Q: What does r2SCAN meta-GGA give for VSi (P213)?
A: The Re(ε) at 633 nm is 2.1 and the imaginary relative permittivity (2nk) at 633 nm is 20.

Q: What does r2SCAN meta-GGA give for CaAl (I4/mmm)?
A: The Re(ε) at 633 nm is -6.5 and the imaginary relative permittivity (2nk) at 633 nm is 17.

Q: What does r2SCAN meta-GGA give for Mg₇Pd₄Sr₃ (C2/m)?
A: The Re(ε) at 633 nm is -14 and the imaginary relative permittivity (2nk) at 633 nm is 10.

Task: estimate the r2SCAN meta-GGA result for Ga₃Ir₄NbY₂ (P4̄m2).
Answer: Re(ε) at 633 nm 5.5 and imaginary relative permittivity (2nk) at 633 nm 18

Q: What does r2SCAN meta-GGA give for AgBaIn₂Mg₄ (R3̄m)?
A: The Re(ε) at 633 nm is -6.4 and the imaginary relative permittivity (2nk) at 633 nm is 37.

Q: What does r2SCAN meta-GGA give for CuIrZr₂ (P2₁/m)?
A: The Re(ε) at 633 nm is 0.16 and the imaginary relative permittivity (2nk) at 633 nm is 21.

Q: What does r2SCAN meta-GGA give for C₃MoTi₂ (Pnma)?
A: The Re(ε) at 633 nm is 5.0 and the imaginary relative permittivity (2nk) at 633 nm is 13.

Q: What does r2SCAN meta-GGA give for CaZn₁₂ (I4/mmm)?
A: The Re(ε) at 633 nm is -18 and the imaginary relative permittivity (2nk) at 633 nm is 35.

Task: estimate the r2SCAN meta-GGA result for AuHfRh₂ (P4/mmm).
Answer: Re(ε) at 633 nm 22 and imaginary relative permittivity (2nk) at 633 nm 22

Task: estimate the r2SCAN meta-GGA result for Pt2ZrAl (Pnma).
Answer: Re(ε) at 633 nm 5.0 and imaginary relative permittivity (2nk) at 633 nm 23

Q: What does r2SCAN meta-GGA give for Ca3Mg2Sn4 (C2/m)?
A: The Re(ε) at 633 nm is 15 and the imaginary relative permittivity (2nk) at 633 nm is 23.

Q: What does r2SCAN meta-GGA give for Ga₆In₂Sn (P3̄m1)?
A: The Re(ε) at 633 nm is -46 and the imaginary relative permittivity (2nk) at 633 nm is 29.

Task: estimate the r2SCAN meta-GGA result for CuF₂Sr₂Te₂ (P4̄m2).
Answer: Re(ε) at 633 nm 3.1 and imaginary relative permittivity (2nk) at 633 nm 0.22

Q: What does r²SCAN+rVV10 give for CaSb₂Zr (R3̄m)?
A: The Re(ε) at 633 nm is 2.9 and the imaginary relative permittivity (2nk) at 633 nm is 6.9.

Task: estimate the r2SCAN meta-GGA result for Ir₂Zn₅ (C2/c).
Answer: Re(ε) at 633 nm -1.2 and imaginary relative permittivity (2nk) at 633 nm 19

Q: What does r2SCAN meta-GGA give for C₄PdSc₆ (Cmcm)?
A: The Re(ε) at 633 nm is 6.4 and the imaginary relative permittivity (2nk) at 633 nm is 18.

Task: estimate the r2SCAN meta-GGA result for LaIr2Sn2 (P21/m).
Answer: Re(ε) at 633 nm -3.7 and imaginary relative permittivity (2nk) at 633 nm 15

Q: What does r2SCAN meta-GGA give for AuCd₃ (P6₃cm)?
A: The Re(ε) at 633 nm is -21 and the imaginary relative permittivity (2nk) at 633 nm is 38.

Q: What does r²SCAN+rVV10 give for CuKS₃Y (P2₁/m)?
A: The Re(ε) at 633 nm is 4.1 and the imaginary relative permittivity (2nk) at 633 nm is 1.5.

Task: estimate the r2SCAN meta-GGA result for Al₄GePd₃Sr₂ (P4̄m2).
Answer: Re(ε) at 633 nm -14 and imaginary relative permittivity (2nk) at 633 nm 19

Q: What does r2SCAN meta-GGA give for Ca3ScPd4 (P4/mmm)?
A: The Re(ε) at 633 nm is -9.6 and the imaginary relative permittivity (2nk) at 633 nm is 7.8.

Q: What does r²SCAN+rVV10 give for SnSbSe4 (P2/m)?
A: The Re(ε) at 633 nm is 11 and the imaginary relative permittivity (2nk) at 633 nm is 4.3.

Q: What does r2SCAN meta-GGA give for Ba₃O₇Rh₂ (I4/mmm)?
A: The Re(ε) at 633 nm is 4.8 and the imaginary relative permittivity (2nk) at 633 nm is 4.5.

Q: What does r2SCAN meta-GGA give for CrNbV (Imma)?
A: The Re(ε) at 633 nm is 5.2 and the imaginary relative permittivity (2nk) at 633 nm is 41.

Task: estimate the r2SCAN meta-GGA result for AlB₂Mg₂Rh₅ (P4/mbm).
Answer: Re(ε) at 633 nm 0.85 and imaginary relative permittivity (2nk) at 633 nm 15

Task: estimate the r2SCAN meta-GGA result for Hf6Ni16Ge7 (Fm-3m).
Answer: Re(ε) at 633 nm -1.8 and imaginary relative permittivity (2nk) at 633 nm 25

Task: estimate the r2SCAN meta-GGA result for PdRhRu (P4/nmm).
Answer: Re(ε) at 633 nm -32 and imaginary relative permittivity (2nk) at 633 nm 29

Task: estimate the r2SCAN meta-GGA result for CdCs₂F₅ (P4/mmm).
Answer: Re(ε) at 633 nm 2.5 and imaginary relative permittivity (2nk) at 633 nm 0.45

Task: estimate the r2SCAN meta-GGA result for CoNiV (Cmcm).
Answer: Re(ε) at 633 nm 11 and imaginary relative permittivity (2nk) at 633 nm 46

Task: estimate the r2SCAN meta-GGA result for PPd₂Sn (Pnma).
Answer: Re(ε) at 633 nm -6.4 and imaginary relative permittivity (2nk) at 633 nm 24

Task: estimate the r2SCAN meta-GGA result for CaSc2Pt2 (I4/mmm).
Answer: Re(ε) at 633 nm -3.7 and imaginary relative permittivity (2nk) at 633 nm 15

Task: estimate the r2SCAN meta-GGA result for EuMgPd (Pnma).
Answer: Re(ε) at 633 nm -7.3 and imaginary relative permittivity (2nk) at 633 nm 14